{"formula": "lakargiite (ZrCaO3)", "xc": "DFT (r2SCAN)", "electronic band gap at 300 K from the r2SCAN meta-GGA [eV]": 4.00}
{"formula": "La6MoO12", "sg": "R-3", "xc": "DFT (r2SCAN)", "electronic band gap at 300 K from the r2SCAN meta-GGA [eV]": 1.72}